Q: What does r²SCAN give for an O atom (bonded to 1 In and 2 Ga; 3.85 Å from the defect) at an O vacancy holding one H (charge +1; as H on metal; the missing O was bonded to 2 Ga and 2 Zn; nearest metals Ga at 1.8 Å, Ga at 1.9 Å, Zn at 2.6 Å, Zn at 3.3 Å and Zn at 3.6 Å) in a-InGaZnO4 at a low density of 5.24 g/cm³ (remark: such values missed their lab check; a learned potential made the glass)?
A: The oxygen-17 quadrupolar coupling C_Q is 5.11 MHz and the quadrupolar asymmetry parameter η_Q is 0.18.